Computed values

Q: What does HSE06 give for the Ru interstitial in elemental silicon (Si) (charge -1, spin 1/2, about D2d symmetry, nucleus: Si with 4 Si at 2.35 to 2.38 Å and 1 Ru at 2.68 Å, 2.68 Å from the atom with the most spin, mean of 2 alike)?
A: The Voronoi atomic spin population ρ is -0.004 electrons, the integrated s spin density inside the atomic PAW sphere is 0.001 electrons and the PAW-sphere p spin population of the atom is -0.002 electrons.

Q: What does r2SCAN on HSE06 geometries give for a Mg substitutional on Si in 4H-carborundum (4H polytype, charge 0, spin 1, on the quasi-cubic site of Si, about Cs symmetry, nucleus: Si with 4 C at 1.85 to 1.90 Å, 3.76 Å from the atom with the most spin, mean of 2 alike)?
A: The Voronoi atomic spin population ρ is 0.004 electrons.

Task: estimate the PBEsol on HSE06 geometries result for a N substitutional on O complexed with a F substitutional on O in monoclinic hafnium(IV) oxide (space group P2_1/c, monoclinic) (charge -1, spin 1/2, on the O site with 4 Hf at a mean 2.20 Å and the O site with 3 Hf at a mean 2.08 Å, about C1 symmetry, nucleus: F with 3 Hf at 2.17 to 2.29 Å, part of the defect, 2.17 Å from the atom with the most spin).
Answer: Voronoi atomic spin population ρ 0.009 electrons